crystal  symmetry  case  method  remark  energy of substitution [eV]
MgZn3S4  P-43m  As substituting for S, 1 in 16  DFT-r2SCAN  -  2.94
CuAlSTe  I2<sub>1</sub>2<sub>1</sub>2<sub>1</sub>, #24  Sn at the Al position, sublattice concentration 1/8  PET-OMAD-S (machine-learned potential)  -  1.69
Zn<sub>2</sub>HfO<sub>4</sub>  Imma, #74  Cd at the Zn position (4-fold site), sublattice concentration 1/8  BEEF-vdW  doubtful: it includes the strain energy of another functional's geometry  0.70
Zr5TaN6  Pm  S substituting for N (next to 1 Ta and 5 Zr), 1 in 12  r2SCAN+D3(BJ)  -  2.44
CdInGaO<sub>4</sub>  Cm, #8  H at the O position (next to 2 Cd, 1 Ga and 1 In), sublattice concentration 1/16  MS-PBEl  doubtful: it includes the strain energy of another functional's geometry  3.02
CaCu<sub>3</sub>Se<sub>3</sub>  R-3, #148  Sc at the Ca position, sublattice concentration 1/4  r2SCAN+rVV10  doubtful: it includes the strain energy of another functional's geometry  -0.24
SrNiCuZn  R3m, #160  Pt at the Ni position, sublattice concentration 1/8  r2SCAN+rVV10  doubtful: it includes the strain energy of another functional's geometry  -1.38
Sb4Te3  C2/m  I substituting for Te (site 2 of 3), 1 in 18  PET-OMAD-S+D3(BJ) (machine-learned potential)  -  -0.30
Sr<sub>3</sub>Nb<sub>4</sub>O<sub>12</sub>  Im-3, #204  Ta at the Nb position, sublattice concentration 1/8  DFT-HSE06  -  -0.52
V2MoFe  P4/mmm  Cu substituting for Fe, 1 in 8  DFT-HSE06  doubtful: the reference from which the result counts may be unsound  -0.08
Rh<sub>2</sub>PtIn  P4/mmm, #123  Zn at the In position, sublattice concentration 1/8  DFT-HSE06  -  0.42
Pd3NiSi4  Pm  Zn substituting for Si (site 2 of 4), 1 in 16  MACE-MPA-0 (machine-learned potential)  -  0.22
Sc3Cu  Pnma  Li substituting for Cu, 1 in 8  SevenNet-l3i5 (machine-learned potential)  -  1.32
Ti<sub>3</sub>AlN<sub>2</sub> MAX phase  -  Mo at the Ti position (6-fold site), sublattice concentration 1/24  DFT-r2SCAN  -  3.23
Zr3Ti5N8  F222  B substituting for N (site 2 of 5), 1 in 16  PET-OMAD-S (machine-learned potential)  -  2.67
TaMo3Se8  Pm  Fe substituting for Mo (site 3 of 3), 1 in 6  DFT-HSE06  doubtful: it includes the strain energy of another functional's geometry  2.47